{"compound": "orthorhombic MoNW", "space_group": "#74", "method": "SevenNet-l3i5 (machine-learned potential)", "formation energy per atom [eV per atom]": -0.19}
{"compound": "HfZrTiS6", "space_group": "P3m1", "system": "+0.75% uniaxial strain along [11-20]", "method": "PET-OMat-S+D3(BJ) (machine-learned potential)", "remark": "without LO-TO splitting", "highest optical phonon frequency at Γ [cm^-1]": 359}
{"compound": "BaCa4Cd", "space_group": "P4/mmm", "system": "-3% biaxial strain in the (001) plane", "method": "AM05", "D(E) averaged from about 0.2 eV below to about 0.2 eV above EF [states/eV per atom]": 1.237, "average in-plane normal stress (+ tensile, − compressive) [GPa]": -0.459}
{"compound": "rhombohedral CMgN₂", "space_group": "#166", "system": "-0.5% [0001] uniaxial strain", "method": "GW (G₀W₀@r2SCAN)", "calculated Eg [eV]": 6.44}